First-principles data

When delta-MoN (space group P63mc) is calculated with r2SCAN meta-GGA, the formation energy from the elements is -0.51 eV atom⁻¹. In experiments on MoN (phase not stated), the formation enthalpy is -17 kcal/mol. When the rubidium lithium lead oxide RbLiPbO3 (space group Cmcm) is calculated with r²SCAN+rVV10, the formation energy from the elements is -1.47 eV atom⁻¹. When Ti4VGe3 (space group P-31m) is calculated with r2SCAN meta-GGA, the formation energy from the elements is -0.71 eV atom⁻¹. We ran r2SCAN meta-GGA on MgSrBaTeO6 (space group F-43m) and found that its formation energy from the elements is -2.52 eV atom⁻¹.